AM05 run on InGaBiI (P63mc) (remark: doubtful: it includes the strain energy of another functional's geometry) finished: E_form = -0.07 eV/atom
PBEsol run on InAlO₃ (R32, No. 155), +1.6% biaxial strain in the (11-20) plane, other dimensions held finished: mean nearest-neighbour distance = 1.989 Å, shortest Al–neighbor distance in the first coordination shell = 1.934 Å, first-shell Al bond distance (max.) = 2.011 Å
PBEsol run on GeSi₂ (P-3m1, No. 164), -2% biaxial strain in the (0001) plane finished: strain component in the direction normal to (0001) = 0.886 %
r2SCAN run on ordered Mo₀.₇₅W₀.₂₅Si₂ (Immm, No. 71) finished: lattice parameter a = 4.535 Å, b = 7.816 Å, cell length c = 9.070 Å, crystal density = 7.194 g/cm³, mean nearest-neighbour distance = 2.585 Å, shortest Si–neighbor distance in the first coordination shell = 2.573 Å
r2SCAN run on Al3Ga2As3Sb2 (R3m) finished: E_form = -0.40 eV/atom
PBE+D2 run on SiO₂ (C2/c, No. 15) finished: calculated bandgap energy = 5.62 eV; vs observed: SiO2 (phase not stated): band gap 9.0 eV (300 K)
LDA run on ordered YSc₀.₅In₀.₅N₂ (Cmme, No. 67) finished: directional harmonic mean hole mass ⟨1/mh*⟩⁻¹ = 0.349 m_e
GFN1-xTB (tight binding) run on Pb4SSeTe2 (Fmmm) finished: bulk modulus = 99 GPa